Calculated properties

crystal  symmetry  system  theory  result
chromium gallium germanide Cr6GaGe  No. 200  ISPIN = 1  r2SCAN  volume 11.8 Å3/atom
EuYON  No. 123  -  r2SCAN  modulus of rigidity 91 GPa; Young's modulus 222 GPa